First-principles data

crystal & symmetry & case & theory & result \\
\hline
Nd3Sc2Ga3O12 & Ia-3d & - & DFT (r2SCAN) & atomic volume 12.9 Å³/atom \\
Al2PS & P4/mmm & - & DFT (r2SCAN) & crystal density 2.96 g/cm3; signed distance to the hull of all other phases (positive above) 312 meV per atom; cohesive energy of the solid 3.96 eV per atom; density of states at the Fermi energy 0.21 per eV per atom \\
V2O5 (divanadium pentoxide) & C2 & (001) surface & r²SCAN+rVV10 & surface energy per unit area 0.52 J m⁻² \\
orthorhombic beryllium silicon nitride & - & (110) surface & DFT (r2SCAN) & surface energy per unit area 2.44 J m⁻² \\
Pt3TiO8 & R-3m & (0001) surface & r²SCAN+rVV10 & surface energy per unit area 0.23 J m⁻² \\
FeAlBP3O12 & P-3 & temperature: 300 & hybrid DFT (HSE06) & four-phonon scattering rate normalized to the total rate for heat-carrying phonons at 300 K (BTE at the HSE06 level) 16.5 %; phonon MFP at 50% of cumulative κL at 300 K from the HSE06 Boltzmann transport equation 48.8 nm \\
TiTaV2O5N & P1 & - & r²SCAN+U & net magnetic moment μ 0.00 μB/atom \\
La2IrSi & Amm2 & - & DFT (r2SCAN) & elastic shear modulus 18 GPa; modulus of elasticity in tension 49 GPa \\
Al2SiSe & I-42d & temperature: 300, grain: 20 & r²SCAN+rVV10 & LTC in the direction of easiest heat flow at 300 K from the phonon Boltzmann equation at the r2SCAN level 19.09 W m⁻¹ K⁻¹; isotope-pure κph at T = 300 K, averaged over directions (BTE, r2SCAN) 19.53 W m⁻¹ K⁻¹; fractional four-phonon contribution to the inverse lifetime of heat-carrying phonons at 300 K from Boltzmann transport theory at the r2SCAN level 7.5 %; thermal-conductivity-weighted median phonon mean free path at 300 K from r2SCAN BTE calculations 121.1 nm; lattice contribution to the thermal conductivity along a at 300 K (Boltzmann transport, r2SCAN functional) 19.09 W m⁻¹ K⁻¹; r2SCAN lattice thermal conductivity κL in the b direction at 300 K from the phonon Boltzmann equation 19.09 W m⁻¹ K⁻¹ \\
NbSi2N4 & R3m & double counting: following, bands: r2scan, kelvin: 600, wavelength: 633 & r²SCAN+DMFT at 600 K with no U on the anions, paramagnetic & DMFT energy of the lowest plasmon for the most conductive or the average polarisation 1.03 eV \\
GeBr2 (germanium(II) bromide) & R-3m & - & r²SCAN+D4 & elastic shear modulus 9 GPa; modulus of elasticity in tension 22 GPa \\
Hf2ZrGeO8 & I-42m & - & DFT (r2SCAN) & maximum thickness-extensional electromechanical coupling k_t² 10.0 %; maximum longitudinal piezoelectric constant e33 2.50 C m⁻²; maximum e31,f 8.56 C m⁻²; maximum longitudinal piezoelectric voltage coefficient 182.8 mV m/N; maximum piezoelectric energy-harvesting FOM (e31,f)²/(ε_0ε_r) 135.9 GPa; hydrostatic piezoelectric coefficient dh 0.0 pC/N \\